Computed values

NbRh(112) slab (P4/mmm); r2SCAN+rVV10; electron work function: 4.0 eV
B2 TiOs(110) slab (Pm3̄m); DFT (PBE); electron work function: 4.6 eV
Mg₂In(110) slab (Cmcm); r2SCAN meta-GGA; electron work function: 3.8 eV
hcp Re (P63/mmc), (10-11) surface; DFT (PBE); electron work function: 5.0 eV [measured: work function 5.36 eV ((10-11) face, clean, annealed below 800 K, second of two surface structures; flat facet may raise measured value, probe-hole field emission)]
YAsSe (P4/nmm), (001) surface; r2SCAN+rVV10; electron work function: 5.9 eV
YSc₄CO₄(001) slab (I4/m); r2SCAN meta-GGA; electron work function: 2.7 eV
CsPtSn4 (I4/mcm), (001) surface; DFT (PBE); electron work function: 1.4 eV
AgS₂(010) slab (Pnnm); r2SCAN meta-GGA; electron work function: 5.2 eV
La₂C₂Te(111) slab (P2₁/c); r2SCAN+rVV10; electron work function: 2.8 eV
Hf₄Hg₂CN₂(0001) slab (P3̄m1); r2SCAN+rVV10; electron work function: 4.6 eV
B19 AuCd (Pmma), (001) surface; r2SCAN meta-GGA; electron work function: 4.5 eV
CsNi₂S₂(103) slab (I4/mmm); DFT (PBE); electron work function: 3.4 eV
V₉Pt(001) slab (P4/mmm); DFT (PBE); electron work function: 4.4 eV
SrRh₂B₂(110) slab (Fddd); r2SCAN meta-GGA; electron work function: 4.0 eV